Simulation summary

When In3CrF6 (space group R-3) is calculated with r2SCAN+U, the effective density of valence states at 300 K is 8.6e+19 per cm³, the distance to the next valence band of its spin is 0.00 eV and the distance to the valence top of the other spin is 0.01 eV.

We ran HSE06 on C₁₄H₉BrN₄O (space group C2/m, no. 12) and found that its calculated band gap is 3.64 eV.

We ran r2SCAN on HfTi2N4 (space group Cmcm) (remark: metallic, and in good metals electrons carry most of the heat) and found that its bulk over shear modulus is 1.57, its longitudinal sound speed is 8.03 km/s, its transverse sound speed is 4.71 km/s, its mean sound speed is 5.22 km/s, its Debye temperature is 715 K and its minimum lattice thermal conductivity is 2.1 W/(m K).

We ran r2SCAN+rVV10 on Bi₂SbTe₃ (space group P3̄m1, no. 164) and found that its mean Bader basin volume (Bi) is 31.4 Å³, its mean Bader basin volume (Sb) is 26.3 Å³ and its mean Bader basin volume (Te) is 38.3 Å³.

When GeNF (space group Cmc2₁, no. 36) is calculated with r2SCAN+rVV10, the energy of formation is -1.21 eV/atom.

We ran r2SCAN on CaScSi₂ (space group Amm2, no. 38) and found that its shear modulus is 54.0 GPa, its Young's modulus is 131 GPa, its Poisson ratio is 0.21, its density is 2.84 g/cm³, its hydrostatic bulk modulus is 74.4 GPa and its universal anisotropy index is 0.30.

When Cs₆Au₃BrCl₂ (space group C2/m, no. 12) is calculated with r2SCAN+rVV10, the energy above hull is 78 meV/atom, the cohesive energy is 2.89 eV/atom, the density is 4.79 g/cm³ and the formation energy with spin-orbit coupling is -1.173 eV/atom.

When Sc₁₂In₃Al (space group P4/mmm, no. 123) is calculated with r2SCAN, the calculated band gap is 0.00 eV.

We ran r2SCAN on Ca₃Pa₂PuP₆ (space group C2/m, no. 12) and found that its resistivity times mean free path along worst axis is 62.0 ×10⁻¹⁶ Ω m² and its spin polarisation of current is 11 %.

We ran r2SCAN on Ni₅GaP (space group P4/mmm, no. 123) (remark: metallic, and in good metals electrons carry most of the heat) and found that its bulk over shear modulus is 2.09, its longitudinal sound speed is 6.40 km/s, its transverse sound speed is 3.46 km/s, its mean sound speed is 3.86 km/s, its Debye temperature is 513 K and its minimum lattice thermal conductivity is 1.5 W/(m K).

When BaBi (space group P6₃/mmc, no. 194) is calculated with r2SCAN+rVV10, the bulk modulus is 30 GPa.

We ran r2SCAN+U+rVV10 on CsTlCoBr₄ (space group P2₁/m, no. 11) and found that its mean spins with what they induce (Co) is 3 μB.